[r2SCAN] PaAs2 (space group P4/nmm, tetragonal), Ga_i: binding energy of one added Ga atom = -2.07 eV, volume that one added Ga atom takes up = 24.2 Å³, change of the cell's net moment with one Ga atom added = 2.39 μB